Computed values

When an isolated sheet of AlGaMgS4 (space group R3m, No. 160) (2L) is calculated with PBE+D3(BJ), the average nearest-neighbour interatomic distance is 2.332 Å, the vertical distance between the top and bottom atoms is 21.12 Å and the average spacing between neighboring layers is 11.87 Å.
When the (11-20) surface of PtCuAl4 (space group R-3m) (8.2 Å film) is calculated with DFT (PBEsol), the average nearest-neighbour interatomic distance is 2.472 Å, the extent of the slab's atomic coordinates along the surface normal is 6.108 Å and the shortest interatomic contact is 2.422 Å.
When the (010) face of ordered W0.5Mo0.5Si2 (space group Cmmm, No. 65) (slab thickness = 3.9 Å) is calculated with DFT (PBE), the average nearest-neighbour interatomic distance is 2.514 Å, the extent of the slab's atomic coordinates along the surface normal is 2.474 Å and the shortest interatomic contact is 2.474 Å.
We ran DFT (PBE) on the (001) face of cubic S2Ti (slab thickness = 9.6 Å) and found that its average nearest-neighbour interatomic distance is 2.342 Å, its extent of the slab's atomic coordinates along the surface normal is 7.767 Å and its shortest interatomic contact is 2.293 Å.
We ran DFT (PBEsol) on the (110) face of rock-salt CTa (space group Fm-3m, No. 225) (slab thickness = 15.7 Å) and found that its average nearest-neighbour interatomic distance is 2.179 Å, its extent of the slab's atomic coordinates along the surface normal is 14.17 Å and its shortest interatomic contact is 2.087 Å.
When a (001) surface slab of CoPt (~9 Å thick ({10-10} of the parent hexagonal lattice), outermost Pt replaced by Fe) is calculated with DFT (PBEsol), the average nearest-neighbour interatomic distance is 2.447 Å, the vertical distance between the top and bottom atoms is 6.868 Å and the substituent–host NN distance in the slab is 2.342 Å.
We ran DFT (PBE) on the (100) face of AsCoP (space group P21, No. 4) (slab thickness = 15.6 Å) and found that its average nearest-neighbour interatomic distance is 2.259 Å, its extent of the slab's atomic coordinates along the surface normal is 13.99 Å and its shortest interatomic contact is 2.172 Å.
We ran DFT (PBE) on the (001) face of Co4Fe (space group Immm, No. 71) (slab thickness = 18.9 Å) and found that its average nearest-neighbour interatomic distance is 2.449 Å, its extent of the slab's atomic coordinates along the surface normal is 17.39 Å and its shortest interatomic contact is 2.390 Å.
When the (100) surface of LaSbTe (space group P4/nmm) (8.7 Å film) is calculated with DFT (PBEsol), the average nearest-neighbour interatomic distance is 3.035 Å, the extent of the slab's atomic coordinates along the surface normal is 7.169 Å and the shortest interatomic contact is 2.919 Å.
We ran rev-vdW-DF2 on an isolated sheet of Bi3Ge2SbTe8 (space group Pm, No. 6) (2L) and found that its average nearest-neighbour interatomic distance is 3.012 Å, its vertical distance between the top and bottom atoms is 24.85 Å and its average spacing between neighboring layers is 13.83 Å.
We ran PBE+D3(BJ) on an isolated sheet of ordered In0.5Ga0.5S0.5Se0.5 (space group P-3m1, No. 164) (3L) and found that its average nearest-neighbour interatomic distance is 2.513 Å, its vertical distance between the top and bottom atoms is 21.18 Å and its average spacing between neighboring layers is 8.068 Å.
When the (11-20) face of CaSb2Zn2 (space group P-3m1, No. 164) (slab thickness = 9.0 Å) is calculated with DFT (PBE), the average nearest-neighbour interatomic distance is 2.782 Å, the extent of the slab's atomic coordinates along the surface normal is 7.269 Å and the shortest interatomic contact is 2.667 Å.
When a sheet of W2MoReSeS7 is calculated with DFT (PBEsol), the average nearest-neighbour interatomic distance is 2.398 Å, the vertical distance between the top and bottom atoms is 3.287 Å, the unit-cell edge length a is 3.179 Å, the lattice parameter b is 10.91 Å, the S–neighbour distance averaged over the 3 closest atoms is 2.393 Å and the Se–neighbour distance averaged over the 3 closest atoms is 2.521 Å.
We ran PBE+D3(BJ) on an isolated sheet of Janus SSeSn (space group P3m1, No. 156) (4L) and found that its average nearest-neighbour interatomic distance is 2.642 Å, its vertical distance between the top and bottom atoms is 20.88 Å and its average spacing between neighboring layers is 5.932 Å.
We ran PBE+D3(BJ) on an isolated sheet of NbSe2 (space group P63/mmc, No. 194) (4L) and found that its average nearest-neighbour interatomic distance is 2.596 Å, its vertical distance between the top and bottom atoms is 22.37 Å and its average spacing between neighboring layers is 6.329 Å.
We ran DFT (PBEsol) on the (010) face of orthorhombic GePt (slab thickness = 7.4 Å) and found that its average nearest-neighbour interatomic distance is 2.461 Å, its extent of the slab's atomic coordinates along the surface normal is 5.736 Å and its shortest interatomic contact is 2.433 Å.